{"compound": "trigonal C3Ta2Zr", "space_group": "P-3m1", "system": "Ta_Zr⁰, vs. pure elements, 24 atoms/cell", "method": "DFT (LDA)", "remark": "doubtful: it includes the strain energy of another functional's geometry", "formation energy [eV]": 0.87}